Simulation summary

MnP-type iron monophosphide (Pnma) (+1% biaxial strain parallel to (010)) was studied in WC, where its total magnetic moment per atom equals 0.00 μB/atom.
orthorhombic yttrium chromite (Pnma) (+3% biaxial strain parallel to (001)) was studied in PBEsol (remark: not the ground state), where its total magnetic moment per atom equals 0.60 μB/atom.
Within WC, cubic SnCoNi2 (F-43m) (remark: not the ground state) is found to have a total magnetic moment per atom of 0.23 μB/atom.
L12 Fe3Pt (Pm-3m) (+2% biaxial strain in the (001) plane, other dimensions held) was studied in PBE, where its total magnetic moment per atom equals 2.13 μB/atom. Experiment gives unstrained Fe3Pt (Cu3Au (L1_2) type, ordered, Pm-3m) a saturation moment per atom of 2.2 μB (extrapolated to 0 K, magnetization).